First-principles data

With MACE-MPA-0 (machine-learned potential), we obtain for In$_5$PBi$_2$Sb$_2$ [No. 160] a lowest Γ-point phonon frequency excluding acoustic modes (imaginary reported as negative) of 18.82 cm-1.